First-principles data

PBE0@PBE gives Hg2ZnTe3 (C2) (+1% biaxial strain in the (001) plane) a calculated smallest direct gap of 1.968 eV.
PBE gives MgCd2ZnS4 (Pmmm) (at 9 GPa) a longest distance from S to its first shell of neighbours of 2.626 Å and a change in volume of -9.155 %.
MACE-MPA-0 (machine-learned potential) predicts that Pd3Au3Sb2 (R-3m, no. 166) has an elastic constant C11 of 144.3 GPa, an elastic constant C12 of 121.0 GPa, an elastic constant C13 of 74.42 GPa, an elastic constant C33 of 108.5 GPa and an elastic constant C44 of 5.44 GPa.
PBE predicts that CaPbTe2 (P4/mmm) (+1.6% biaxial strain in the (001) plane) has a hole mass (harmonic mean over directions) of 0.183 m_e, an energy relative to the unstrained cell of 5.110 meV/atom and a mean in-plane stress, positive in tension of 1.451 GPa.
PBE+D3(BJ) predicts that As3Se2S (P-3m1, no. 164) (under 20 GPa pressure) has a density of states within about 0.2 eV of the Fermi level of 0.416 states/eV per atom.
PBEsol predicts that Hf4CN3 (I4/mmm, no. 139) (under 12 GPa pressure) has a density of states within about 0.2 eV of the Fermi level of 0.249 states/eV per atom.
PBEsol predicts that CuAu-ordered InGaSb2 (+1% [110] uniaxial strain) has a mean transverse strain of -0.347 %.
Stillinger-Weber (force field) predicts that zinc-blende ZnSe (F-43m, no. 216) ((001)-plane biaxial strain: +3%) has an energy relative to the unstrained cell of 12.27 meV/atom and a mean in-plane stress, positive in tension of 2.929 GPa.